Simulation summary

Co at an interstitial site in baddeleyite-type HfO2 (spin-1/2 center with charge 0 and roughly C1 symmetry) was studied in DD-PBE0 on HSE06 geometries, where its net spin on all the Co atoms equals 1.40 electrons, its net spin on all the Hf atoms equals -0.30 electrons and its net spin on all the O atoms equals -0.10 electrons.
Within r2SCAN+rVV10//rev-vdW-DF2, OH(ads) on HfN(100) with Hf/N termination (remark: the same calculation in rev-vdW-DF2 missed its lab check; the program warned about an electronic state) is found to have a formation energy (against H2O(g) and H2(g)) of -1.98 eV.
an isolated pair of neutral K and Tl atoms (lowest electronic state found, relative to the separate atoms) was studied in scalar-relativistic CCSD(T) (remark: not checked against measurements; lacks spin-orbit coupling, which matters here), where its interaction energy (1.6 Å apart) equals 20.19 eV, its interaction energy (1.8 Å apart) equals 10.40 eV, its interaction energy (2 Å apart) equals 5.391 eV, its interaction energy (2.2 Å apart) equals 2.746 eV, its interaction energy (2.4 Å apart) equals 1.348 eV and its interaction energy (2.6 Å apart) equals 0.636 eV.
Within r²SCAN, an O atom (bonded to 1 In and 4 Zn; to 1 In and 3 Zn without the defect; 3.88 Å from the defect) at interstitial H (charge -1; as a hydroxyl; nearest metals Zn at 2.2 Å, Zn at 2.3 Å, In at 2.5 Å, Zn at 2.7 Å and Zn at 2.9 Å) in non-crystalline In–Ga–Zn oxide with [In]:[Ga]:[Zn] = 1:1:4 (remark: such values missed their lab check; a learned potential made the glass; metals trap two of the electrons, and in HSE06 such forms are almost never as stable as charge +1; includes a lasting rearrangement of the glass) is found to have a quadrupole coupling C_Q of ¹⁷O of 2.29 MHz and a field-gradient asymmetry η of 0.89.
The reaction O-H* + O-SiCl3* → (O)2SiCl2* + HCl (later ligand exchange; following O-H* + SiCl4 → O-SiCl3* + HCl; the grafted Si is bonded to one O of the surface) on hydroxylated α-Al2O3 substrate, (0001) face, bridging OH site density 15.3 nm⁻² (1.37 nm² slab cell) was studied in RPBE//r2SCAN+rVV10 (remark: not checked against measurements), where its reaction energy (to the separated products) equals 0.50 eV, its reaction energy (to the separated products, at the best site found) equals 0.25 eV, its reaction energy (to the adsorbed products, before desorption) equals 0.43 eV and its desorption energy of the gaseous product equals 0.07 eV.
A surface Ru atom (bonded to 6 Al and 4 Ru, and to 2 Cl of the adsorbate; 0.2 Å above the adsorbate-free surface's top heavy atom) beside reacted InCl3 (split into ClIn (on Ru) and 2 × Cl (on Al and Ru)) on RuAl(110) (clean surface) (adsorption density 1.00 nm⁻²) was studied in r2SCAN on r2SCAN+rVV10 geometries (remark: other products may be lower), where its Bader charge of Ru (ground state) equals -1.17 e and its Bader charge of Ru (with the core hole, counting its charge) equals -1.08 e.
gaseous AlMeBr2⁻ (doublet, anion of: dibromo(methyl)aluminium) was studied in ωB97X-D3(BJ), where its Al-C distance equals 1.988 Å, its Al-Br distance (center to ligand) equals 2.388 Å, its Br-Al-Br angle equals 107 degrees and its Br-Al-C angle equals 107 degrees.
Within LAK on r2SCAN geometries, an O atom (bonded to 2 In and 2 Zn; 3.24 Å from the defect) at an O vacancy holding one H (charge +1; as H on metal; the missing O was bonded to 1 In, 2 Ga and 1 Zn; nearest metals Ga at 1.8 Å, Zn at 2.0 Å, Ga at 2.3 Å, In at 2.6 Å and In at 3.3 Å) in non-crystalline In–Ga–Zn oxide with [In]:[Ga]:[Zn] = 2:1:3 (remark: such values missed their lab check; a learned potential made the glass) is found to have a quadrupole coupling C_Q of ¹⁷O of -1.81 MHz.
initially clean Cu(100) after adsorption of 23.7 H atoms per nm² (lateral cell area of 1.01 nm²) was studied in RPBE//r2SCAN+rVV10 (remark: a rebuilt layer, which a real surface needn't reach; r2SCAN+rVV10 missed its lab check on level shifts), where its work function equals 4.76 eV and its change in work function from the unmodified surface equals 0.42 eV.
the gas-phase dissociative ionization e⁻ + SnF3Br → SnF3 + Br⁺ + 2 e⁻ was studied in CCSD(T)//ωB97X-D3(BJ) (remark: not checked against measurements), where its thermochemical threshold energy at 0 K equals 14.78 eV.
Within B2GP-PLYP-D3(BJ)//ωB97X-D3(BJ), the MoH⁺ + Cl + 2e⁻ channel in electron ionization of gaseous MoHCl (remark: not checked against measurements) is found to have a thermochemical threshold energy at 0 K of 11.48 eV.
CCC* → C2* + C* on Ni/Si-terminated NiSi(111) was studied in rev-vdW-DF2 (remark: this method missed its lab check; a much lower path may exist), where its activation barrier from the adsorbed reactant equals 2.10 eV.